compound & symmetry & functional & volume per atom [A^3/atom] \\
\hline
tetragonal Zn$_2$NbGe & P4/mmm & PET-MAD-S 1.6 (machine-learned potential) & 15.2 \\
D022-Al$_3$Mg & I4/mmm & PET-OMat-S (machine-learned potential) & 17.8 \\
Ruddlesden–Popper Cd$_2$K$_3$F$_7$ & - & DFT (PBEsol) & 17.6 \\
ZrNbC & P-3m1 & r2SCAN meta-GGA & 15.6 \\
triclinic C$_{10}$H$_5$ClS$_3$ & P$\bar{1}$ & HSE06+D3 & 14.0 \\
InGaPSb & P2221 & PET-MAD-S 1.6 (machine-learned potential) & 27.1 \\
rhombohedral Hg$_3$MnS$_2$Te$_2$ & R$\bar{3}$m & r2SCAN meta-GGA & 23.8 \\
cubic InCuC$_4$N$_4$ & P$\bar{4}$3m & MACE-MPA-0 (machine-learned potential) & 23.1 \\